DFT results

Compound, Space group, System, Method, Remark, Result
monoclinic HfO₂, -, "indium interstitial, in the lowest form on its migration path", DFT-PBEsol, a rival form or path lies close; not checked against measurements, "lowest principal value of the force dipole tensor at defect charge q = +3, Fermi level at the top of the valence band (positive when it dilates the crystal) 5.0 eV; intermediate principal component of the defect elastic dipole in charge state +3, Fermi energy at the valence-band maximum, positive for a defect that expands the host 18.0 eV; maximum eigenvalue of the elastic dipole tensor Pij for q = +3 and EF = E_VBM (positive = expansive) 28.0 eV"
diamond cubic Si, Fd-3m, "interstitial F, in its lowest form at each charge", DD-r2SCAN, -, "lowest principal value of the force dipole tensor at defect charge q = +1, Fermi level at the top of the valence band (positive when it dilates the crystal) 4.1 eV; intermediate principal component of the defect elastic dipole in charge state +1, Fermi energy at the valence-band maximum, positive for a defect that expands the host 4.1 eV; maximum eigenvalue of the elastic dipole tensor Pij for q = +1 and EF = E_VBM (positive = expansive) 16.7 eV"
wurtzite AlN, P63mc, "Cl on N's site, in its lowest form at each charge", DFT-HSE06, not checked against measurements, "lowest principal value of the force dipole tensor at defect charge q = +1, Fermi level at the top of the valence band (positive when it dilates the crystal) 13.9 eV; intermediate principal component of the defect elastic dipole in charge state +1, Fermi energy at the valence-band maximum, positive for a defect that expands the host 15.9 eV; maximum eigenvalue of the elastic dipole tensor Pij for q = +1 and EF = E_VBM (positive = expansive) 24.4 eV"
monoclinic Ga₂O₃, -, "complex formed by gallium-site boron and a vacancy on the gallium sublattice, in the lowest form on its migration path", DFT-PBEsol, a rival form or path lies close; not checked against measurements, "lowest principal value of the force dipole tensor at defect charge q = -3, Fermi level at the top of the valence band (positive when it dilates the crystal) -6.7 eV; intermediate principal component of the defect elastic dipole in charge state -3, Fermi energy at the valence-band maximum, positive for a defect that expands the host 0.1 eV; maximum eigenvalue of the elastic dipole tensor Pij for q = -3 and EF = E_VBM (positive = expansive) 9.3 eV"
monoclinic InGaZnO₄, "P2/m, monoclinic", "complex formed by antisite zinc on the gallium sublattice and antisite zinc on the gallium sublattice, with its cations ordered, in its lowest form at each charge", HSEsol, the supercell may bias an open shell's anisotropy; not checked against measurements, "lowest principal value of the force dipole tensor at defect charge q = 0 (positive when it dilates the crystal) 5.3 eV; intermediate principal elastic dipole component, charge 0 (sign convention: positive = expansive) 7.0 eV; maximum eigenvalue of the elastic dipole tensor Pij for q = 0 (positive = expansive) 7.4 eV"
beta-Si₃N₄, "P6₃/m, hexagonal", "tantalum interstitial, in its lowest form at each charge", DFT-r2SCAN, the supercell may bias an open shell's anisotropy; not checked against measurements, "lowest principal value of the force dipole tensor at defect charge q = +1, Fermi level at the top of the valence band (positive when it dilates the crystal) 0.5 eV; intermediate principal component of the defect elastic dipole in charge state +1, Fermi energy at the valence-band maximum, positive for a defect that expands the host 7.9 eV; maximum eigenvalue of the elastic dipole tensor Pij for q = +1 and EF = E_VBM (positive = expansive) 11.2 eV"
θ-Al₂O₃, -, "complex formed by oxygen-site fluorine and a vacancy on the oxygen sublattice, in its lowest form at each charge", DFT-r2SCAN, not checked against measurements, "lowest principal value of the force dipole tensor at defect charge q = +1, Fermi level at the top of the valence band (positive when it dilates the crystal) -4.6 eV; intermediate principal component of the defect elastic dipole in charge state +1, Fermi energy at the valence-band maximum, positive for a defect that expands the host -0.9 eV; maximum eigenvalue of the elastic dipole tensor Pij for q = +1 and EF = E_VBM (positive = expansive) 2.2 eV"
alpha-quartz SiO2, P3221, "B on Si's site, in its lowest form at each charge", DD-r2SCAN, not checked against measurements, "lowest principal value of the force dipole tensor at defect charge q = -1, Fermi level at the top of the valence band (positive when it dilates the crystal) -4.4 eV; intermediate principal component of the defect elastic dipole in charge state -1, Fermi energy at the valence-band maximum, positive for a defect that expands the host -4.2 eV; maximum eigenvalue of the elastic dipole tensor Pij for q = -1 and EF = E_VBM (positive = expansive) -1.1 eV"
α-MoSi₂, "I4/mmm, tetragonal", molybdenum-site palladium, RPBE, not checked against measurements, "lowest eigenvalue of the elastic dipole tensor (positive for lattice expansion) 1.8 eV; median of the three elastic dipole tensor eigenvalues (positive when the crystal tends to expand) 4.3 eV; highest principal component of the elastic dipole tensor, P_max (positive for expansion of the host) 4.3 eV"
4H-SiC, "P6₃mc, hexagonal", "silicon-site sulfur, in its lowest form at each charge", DD-r2SCAN, the same atoms are lower as another defect; not checked against measurements, "lowest principal value of the force dipole tensor at defect charge q = +1, Fermi level at the top of the valence band (positive when it dilates the crystal) -5.5 eV; intermediate principal component of the defect elastic dipole in charge state +1, Fermi energy at the valence-band maximum, positive for a defect that expands the host 0.6 eV; maximum eigenvalue of the elastic dipole tensor Pij for q = +1 and EF = E_VBM (positive = expansive) 13.0 eV"
monoclinic ordered Hf₀.₅Zr₀.₅O₂, "Pc, monoclinic", "oxygen–zirconium divacancy, an ordered alloy, in its lowest form at each charge", HSEsol, not checked against measurements, "lowest principal value of the force dipole tensor at defect charge q = -2, Fermi level at the top of the valence band (positive when it dilates the crystal) 1.4 eV; intermediate principal component of the defect elastic dipole in charge state -2, Fermi energy at the valence-band maximum, positive for a defect that expands the host 8.0 eV; maximum eigenvalue of the elastic dipole tensor Pij for q = -2 and EF = E_VBM (positive = expansive) 15.5 eV"
sinoite (Si₂N₂O), -, "silicon-site chromium, in its lowest form at each charge", DD-r2SCAN, the supercell may bias an open shell's anisotropy; not checked against measurements, "lowest principal value of the force dipole tensor at defect charge q = 0 (positive when it dilates the crystal) 2.4 eV; intermediate principal elastic dipole component, charge 0 (sign convention: positive = expansive) 5.0 eV; maximum eigenvalue of the elastic dipole tensor Pij for q = 0 (positive = expansive) 7.8 eV"
GaN, -, "gallium-site lead, in its lowest form at each charge", DD-r2SCAN, not checked against measurements, "lowest principal value of the force dipole tensor at defect charge q = 0 (positive when it dilates the crystal) 16.6 eV; intermediate principal elastic dipole component, charge 0 (sign convention: positive = expansive) 16.6 eV; maximum eigenvalue of the elastic dipole tensor Pij for q = 0 (positive = expansive) 17.8 eV"
ZnO, -, "complex formed by zinc-site copper and a lithium interstitial, in its lowest form at each charge", DFT-HSE06, not checked against measurements, "lowest principal value of the force dipole tensor at defect charge q = +1, Fermi level at the top of the valence band (positive when it dilates the crystal) 3.6 eV; intermediate principal component of the defect elastic dipole in charge state +1, Fermi energy at the valence-band maximum, positive for a defect that expands the host 4.9 eV; maximum eigenvalue of the elastic dipole tensor Pij for q = +1 and EF = E_VBM (positive = expansive) 6.8 eV"
BN, F-43m, "interstitial N, in its lowest form at each charge", DFT-r2SCAN, not checked against measurements, "lowest principal value of the force dipole tensor at defect charge q = 0 (positive when it dilates the crystal) 11.2 eV; intermediate principal elastic dipole component, charge 0 (sign convention: positive = expansive) 22.9 eV; maximum eigenvalue of the elastic dipole tensor Pij for q = 0 (positive = expansive) 44.9 eV"
TiN, -, "complex formed by titanium-site silver and a vacancy on the titanium sublattice, in the lowest form on its migration path", DFT-r2SCAN, a rival form or path lies close; not checked against measurements, "lowest eigenvalue of the elastic dipole tensor (positive for lattice expansion) 4.2 eV; median of the three elastic dipole tensor eigenvalues (positive when the crystal tends to expand) 6.1 eV; highest principal component of the elastic dipole tensor, P_max (positive for expansion of the host) 10.3 eV"